A S substitutional on Se (S_Se) (site 5 of 5) in triclinic NbW₃Se₅Te₃ [P1, no. 1] (1-in-10 replacement) was studied in PBEsol+DMFT, where its largest lasting moment of a d shell in the paramagnet equals 0.128 μB and its largest instantaneous moment of a d shell equals 1.696 μB.

Within GGA-PBEsol, Pt substituting for Ni (site 1 of 3) in Ni3Cu [Pmm2] (1 in 24) is found to have a substitution energy of -0.22 eV.

Within vdW-DF-cx, orthorhombic Co₆Fe₃Al₂In [Immm, no. 71] (remark: doubtful: it includes the strain energy of another functional's geometry) is found to have an energy of formation of -0.20 eV/atom.

Within LDA, ScIn2AlN4 [Pm] is found to have a hole mass (harmonic mean over directions) of 0.499 m_e.

tetragonal La₄Pt₆ZnHgSn₈ [I4̄2m, no. 121] was studied in r²SCAN, where its energy of formation equals -0.88 eV/atom.

Within BLYP, a neutral Se vacancy in CdZn2S2Se [P63mc] (48-atom cell, from the pure elements) (remark: doubtful: it includes the strain energy of another functional's geometry) is found to have a defect formation energy of 2.57 eV.

Within MACE-MPA-0 (machine-learned potential), hexagonal Ca₃AgGa₃Sn₂ (101̄0) [P6̄2m, no. 189] (thickness t = 6.3 Å) is found to have a surface energy of 0.70 J/m2.

A Ge substitutional on As (Ge_As) in hexagonal Ti₄AuAsN₂ [P6̄m2, no. 187] (1-in-4 replacement) was studied in PET-OMAD-S (machine-learned potential), where its substitution energy equals 0.30 eV.